DFT results

Q: What does r2SCAN+rVV10 give for the band of the umbrella of CH3 bonded to C (mixed with the wag of CH2 bonded to C and O; 3 modes per cell) at the reacting site after the step O-H* + Hf(OEt)4 → O-Hf(OEt)3* + EtOH on α-cristobalite SiO2(101) surface with 4.9 single silanol groups per nm² (computational cell 1.6 nm² in area) (remark: the product may have lower forms)?
A: The relative weight of the specified vibration in the band is 64 %.